At the r²SCAN level, W on Hf's site next to interstitial H in HfZrO4 (Pc) (net spin 2 μB at charge -1 and 1 μB at charge -2, in a metastable form at charge -1) (remark: such barriers missed their lab check, and real ones can be far lower) shows a classical capture barrier from the configuration-coordinate curves (electron capture at charge -1) of 0.03 eV and a Marcus capture barrier (electron capture at charge -1) of 0.02 eV. At the LAK on r2SCAN geometries level, an O atom (bonded to 1 In, 1 Ga and 1 Zn; 3.14 Å from the defect) at an O vacancy holding one H (charge -1; as H on metal; the missing O was bonded to 1 In and 2 Zn; nearest metals Zn at 1.8 Å, In at 1.9 Å, Zn at 1.9 Å, In at 3.1 Å and Ga at 3.5 Å) in In-Ga-Zn oxide (amorphous, 3:1:2 metal atomic ratio) (remark: such values missed their lab check; a learned potential made the glass; it may ionize in a larger cell; metals trap two of the electrons, and in HSE06 such forms are almost never as stable as charge +1) shows a quadrupole coupling C_Q of ¹⁷O of 4.86 MHz. According to r²SCAN, an O atom (bonded to 1 In and 2 Ga at 1.84 to 2.10 Å) in amorphous indium gallium oxide with an atomic In:Ga ratio of 1:5 (defect-free, quenched sample 5) (remark: such values missed their lab check; a learned potential made the glass) has a quadrupole coupling C_Q of ¹⁷O of 5.48 MHz and a field-gradient asymmetry η of 0.52. According to optB88-vdW//rev-vdW-DF2, the NiCl2 adsorbate on Ni(111) (remark: the same calculation in rev-vdW-DF2 missed its lab check on binding energies) has a harmonic free energy of adsorption at 10 Pa (200 °C) of -1.87 eV, a harmonic free energy of adsorption at 10 Pa (300 °C) of -1.62 eV and a harmonic free energy of adsorption at 10 Pa (400 °C) of -1.37 eV.